First-principles data

Calculations on Fe$_{2}$MnNi in P$\bar{6}$m2 with MEAM (force field) yield a K$_{0}$ of 167 GPa.
With DFT (PBEsol), we obtain for Ge substituting for Si in Fe5Si in P4/mmm (1 in 4) an a-axis length of 2.805 Å, a lattice constant c of 8.234 Å, a doped-site bond distance d$_{avg}$, averaged over the 8 nearest neighbours of 2.418 Å and a change in cell volume per atom of 1.080 %.
With SevenNet-0 (machine-learned potential), we obtain for a neutral vacant La site (Vac$_\text{La}$) in AuLa$_{2}$MnN in P4/mmm (supercell size: 30 atoms, reference: pure elements) a formation enthalpy of 1.9 eV.
With PET-OMAD-S (machine-learned potential), we obtain for a (100)-oriented surface of H$_{4}$PdRb$_{2}$ in P4$_{2}$/mnm (5.8 Å thick) a specific surface energy of 0.2 J/m².
Calculations on ordered Ba$_{2}$IrAl$_{0.75}$Ga$_{0.25}$ in R3m with PET-OMAD-S (machine-learned potential) yield a cell volume per atom of 37 Å3/atom.
Calculations on a 2D slab of Cd$_{2}$H$_{2}$O$_{3}$ in P$\bar{3}$m1 (2-layer) with HSE06+D3 yield a cleaving energy of 0.4 J/m².
With hybrid DFT (HSE06), we obtain for a (101)-oriented surface of CoCuSn$_{4}$ in P4/mmm (3.6 Å thick) (remark: doubtful: the cells may be in different spin or electronic states, so their differences needn't come from the stated change) an electron work function of 4.2 eV.
With DFT (PBEsol), we obtain for a (1 0 0) slab of cesium aluminum chloride CsAlCl4 in Pnma, orthorhombic (thickness t = 11.6 Å) an ionisation energy of 7.2 eV.
Calculations on a neutral vacant K site (Vac$_\text{K}$) (site 1 of 2) in K$_{3}$O$_{9}$PbTa$_{2}$ in P$\bar{3}$m1 (supercell size: 30 atoms, reference: pure elements) with SevenNet-l3i5 (machine-learned potential) yield a formation enthalpy of 4.6 eV.
With DFT (r2SCAN), we obtain for a neutral Ce vacancy defect in CeCo2P2 in I4/mmm, tetragonal (calculated in a cell of 25 atoms) (remark: doubtful) a density of states within about 0.4 eV of the Fermi energy of 0.700 states/eV per atom, a degree of spin polarisation around E$_{F}$ of -22.13 %, a cell spin magnetic moment of 6.699 μ_B and a largest atomic spin magnetic moment of 0.923 μ_B.
With hybrid DFT (HSE06), we obtain for MoO$_{3}$Y in Pnma (remark: not the ground state) a computed bandgap energy of 1.7 eV.
With DFT (PBEsol), we obtain for Pb substituting for Ba (9-fold site) in Ba4Hf3O10 in I4/mmm (1 in 8) a substitution energy of 3.8 eV.
With SevenNet-0 (machine-learned potential), we obtain for a neutral vacant Fe site (Vac$_\text{Fe}$) (14-fold site) in Fe$_{8}$Zn in I4/mmm (in the zinc-rich limit, using a cell of 27 atoms) a formation enthalpy of 1.0 eV.
With DFT-LDA, we obtain for a (11$\bar{2}$0)-oriented surface of CsHSe in R3m (11.2 Å thick) a specific surface energy of 0.2 J/m².
With r²SCAN+SOC, we obtain for a (110)-oriented surface of V$_{3}$W in Fm$\bar{3}$m (10.6 Å thick) a density of states within about 0.2 eV of the Fermi energy of 1.261 states/eV per atom.
With rVV10, we obtain for Hf substituting for Y in Mg4LaY in F-43m (1 in 8) a substitution energy of 1.4 eV.